Simulation summary

According to HSE06@PBE, Ag3LiS2 (space group Ibam, No. 72) has a calculated band gap of 2.38 eV.

At the PET-OMat-S (machine-learned potential) level, a neutral Se vacancy (VSe) in SSeTe2Zn4 (space group Amm2, No. 38) (supercell size: 32 atoms, reference: pure elements) shows a formation energy of 3.01 eV.

According to PBEsol, Ag3Li (space group I4/mmm, No. 139) has a volume of 16.0 Å³/atom.

At the PBE level, AlInSe3 (space group R3c, No. 161) (remark: doubtful: the gap is so narrow that the bands may be inverted) shows a hole mass (harmonic mean over directions) of 0.510 m_e.

According to PBE, the (100) surface of CsCNS (space group Pnma) (8.2 Å film) has an ionization potential of 5.43 eV.

According to PBE, a (1 1 1)-oriented fcc palladium surface (6.8 Å thick film) has a mean distance to the nearest neighbour of 2.787 Å, a distance between the film's outermost nuclei of 4.551 Å and a shortest distance between two atoms of 2.787 Å.

According to PBE+D3(BJ), a neutral Cl-on-I antisite (ClI) (site 2 of 3) in Ag4ClI3 (space group P3m1, No. 156) (supercell of 32 atoms) (remark: doubtful: a reported test of magnetic order or of stability may not show what is said of it) has a mean outward shift of the defect site's first shell of neighbours of 0.247 Å and a largest shift of a host atom of 1.093 Å.

According to PBEsol, a (0 0 1)-oriented beta-tin silicon surface (space group I4_1/amd, No. 141) (6.6 Å thick film) (remark: doubtful: it includes the strain energy of another functional's geometry) has a surface energy of 1.15 J/m2. As measured, Si (Fd-3m) has a surface energy of 1.24 J/m² (single crystal, solid-vapour).

At the B3LYP level, the (11-20) surface of Al2AsBi (space group P3m1) (8.6 Å film) shows a calculated band gap of 2.01 eV.

At the PBE+D3(BJ) level, a neutral W vacancy (VW) in S2Se2TaW (space group P-6m2, No. 187) (supercell of 24 atoms) shows a mean outward shift of the defect site's first shell of neighbours of 0.054 Å and a largest shift of a host atom of 0.094 Å.

At the r2SCAN level, a neutral Mo vacancy (VMo) in C4MoSi3 (space group P3m1, No. 156) (supercell of 32 atoms) (remark: doubtful: the average over energy may be far from the value at the Fermi level itself, and can even change the other way) shows a density of states within about 0.4 eV of the Fermi level of 0.213 states/eV per atom.

According to PBE, a (1 0 0)-oriented Fe2Si2Y surface (space group I4/mmm, No. 139) (5.9 Å thick film) (remark: doubtful) has a calculated band gap of 0.00 eV.